Simulation summary

r²SCAN+rVV10 predicts that the reaction ZnEt* → Zn* + Et* (further dissociation; following ZnEt2 → ZnEt* + Et*; the grafted Zn is bonded to two O of the surface) on bare TiO<sub>2</sub>(101) (anatase) (cell cross-section 1.16 nm² parallel to the surface) has a TS distance between the C and Ti atoms that become bonded of 2.14 Å, a TS bond length of the Zn–C bond that is cleaved of 2.95 Å and a lower limit of the transition-state imaginary frequency of 48 cm-1.